Q: What does PBE0-D3(BJ)//ωB97X-D3(BJ) give for the gas-phase dissociation SnMe(NMe2) → SnMe + NMe2 (remark: not checked against measurements)?
A: The bond dissociation energy at 0 K is 2.61 eV.

Q: What does DD-PBE0 + transition-state theory with r2SCAN prefactors give for interstitial hydrogen in amorphous gallium zinc oxide (Ga:Zn = 2:1) (168-atom supercell, sample 5) (remark: a learned potential made the glass; the activation energy is too high, to judge by measurements)?
A: The activation energy of the defect's diffusivity (charge +1, 100 to 400 °C) is 1.07 eV and the log10 of the diffusivity's Arrhenius prefactor in cm²/s (charge +1, 100 to 400 °C) is -2.4.

Q: What does scalar-relativistic r2SCAN give for the Cl–I pair (neutral atoms, isolated) (iodine projectile, chlorine target at rest, energies in the laboratory system, classical scattering by the repulsive branch of the lowest state identified) (remark: not checked against measurements)?
A: The nuclear stopping cross section (at 458 eV) is 735 eV Å², the nuclear stopping cross section (at 1374 eV) is 1320 eV Å², the nuclear stopping cross section (at 4580 eV) is 2190 eV Å² and the nuclear stopping cross section (at 13739 eV) is 3150 eV Å².

Q: What does B2GP-PLYP-D3(BJ)//ωB97X-D3(BJ) give for the TiF<sub>3</sub> + NH<sub>2</sub> dissociation channel of the isolated TiF<sub>3</sub>(NH<sub>2</sub>) molecule (remark: not checked against measurements)?
A: The bond dissociation energy at 0 K is 3.55 eV.

Q: What does HSE06 ΔSCF on r2SCAN+rVV10 geometries give for a C atom (in C9H22N3, which has no bond to the surface; bonded to H, N and 2 C; one of 2 alike) of reacted N,N'-diisopropyl-N'',N''-dimethylguanidine (turned into C9H22N3 (with H from the slab, with no bond to the surface)) on hydroxylated α-cristobalite SiO<sub>2</sub>(101) (single silanols, 4.9 OH/nm²) (coverage = 0.61/nm2) (remark: not checked against measurements; other products may be lower)?
A: The core-level C 1s binding-energy shift (relative to C bonded to H, N and 2 C in gaseous Hguan, 1.45, 1.52 and 1.53 Å from its heavy neighbours) is 1.33 eV.

Task: estimate the r2SCAN+rVV10 result for In-substituted wurtzite GaN (33.3% cation-site substitution) (film orientation (0001), -3% biaxial strain, Ga<sub>32</sub>In<sub>16</sub>N<sub>48</sub> simulation cell, one quasi-random structure) (remark: not checked against measurements).
Answer: lattice constant a 3.197 Å and lattice constant c 5.447 Å

Task: estimate the RPBE on rescaled r2SCAN geometries result for a free-standing 1.1 nm thick (100) film of cobalt silicide CoSi [P2<sub>1</sub>3, cubic] (20-atomic-layer slab, Co/Si termination on both sides, each cut 1.32 Å above the adjacent Co/Si layer) (remark: this method missed its lab check on elements' work functions).
Answer: work function 4.57 eV

Q: What does rev-vdW-DF2//r2SCAN+rVV10 give for the ligand transfer F* + BCl3 → Cl* + BFCl2, which hands Cl to a top Sc atom (originally bonded to 5 F) on ScF<sub>3</sub>(100) slab at its fivefold-coordinated site (lateral cell area of 1.62 nm²) (remark: r2SCAN+rVV10 missed its lab check on barriers; a higher saddle may lie on the way; a lower path may exist)?
A: The activation barrier (from the adsorbed state) is 0.26 eV and the overall barrier (largest rise from any state to a later one, desorption included) is 0.98 eV.